Computed values

Calculations on the mean spectrum of 8 random O atoms in amorphous In-Ga-Zn oxide (In:Ga:Zn = 2:2:1) (defect-free, quenched sample 2, 1 eV broadening, energy scale calibrated to ZnO's measured peak) with r2SCAN with half a core hole (remark: not checked against measurements; a learned potential made the glass) yield a height of the only peak in the O K-edge absorption cross-section of 1.01 Mb.